First-principles data

[PBE+D3(BJ)] In3SSe2 in Cm: hole eff. mass (directional harmonic avg.) = 0.175 m_e
[RPBE] Al2GaN6Sc3 in C2/m: hole eff. mass (directional harmonic avg.) = 0.287 m_e
[PBE+U] Hg2KO4Rb3 in Amm2 (remark: doubtful): hole eff. mass (directional harmonic avg.) = 2.619 m_e
[PBE+D3(BJ)] InS in P6_3/mmc, sheet, 4 layers: hole eff. mass (directional harmonic avg.) = 2.654 m_e
[PBE] GeHf2N4 in Pm (remark: doubtful): hole eff. mass (directional harmonic avg.) = 2.261 m_e
[PBEsol] 2H-MoTe2 in P6_3/mmc, sheet, 2 layers (remark: doubtful): hole eff. mass (directional harmonic avg.) = 8.450 m_e
[PBE+D3(BJ)] SSb2SeTe in R3m: hole eff. mass (directional harmonic avg.) = 0.194 m_e, isotropic shear modulus μ (Hill approximation) = 26.05 GPa, modulus of elasticity (Hill average) = 64.62 GPa, C11 = 92.24 GPa, C12 = 25.84 GPa
[r2SCAN] LiN3Na2O6 in Imm2 (remark: doubtful): hole eff. mass (directional harmonic avg.) = 4.363 m_e